Calculated properties

Calculations on Al₂STe₂ (space group Imm2, #44) with r2SCAN meta-GGA (remark: doubtful: two programs disagree under PBEsol) yield a mean nearest-neighbour distance of 2.378 Å, a lattice constant b of 12.06 Å and an average distance from the Al site to its first coordination shell of 2.197 Å.
With r2SCAN meta-GGA, we obtain for AlIn₅P₆ (space group Pmm2, #25) (on the lattice of In5AlAs6) a mean nearest-neighbour distance of 2.574 Å and an average P-site bond length (4 nearest neighbors) of 2.614 Å.